We ran PBE0-D3(BJ) on gaseous [V(iPr)4]2 (remark: a ground state's spin is unsure) and found that its shortest V–C bond distance between the central atom and a ligand is 2.018 Å, its longest V–C distance from central atom to ligand is 2.039 Å, its q(V) of the central atom, IAO is 1.23 e, its q$_{Bader}$(V), central atom is 1.66 e and its intramolecular distance between the two central atoms is 6.841 Å.